Simulation summary

At the GGA-PBEsol level, Sn4GeSi7 (Cm) (+2% uniaxial strain along [010], other dimensions held) shows a density of states within about 0.4 eV of the Fermi energy of 0.141 states/eV per atom, a ΔE vs. the undeformed cell of 2.729 meV/atom and an applied uniaxial stress (σ > 0 for tension) of 1.941 GPa.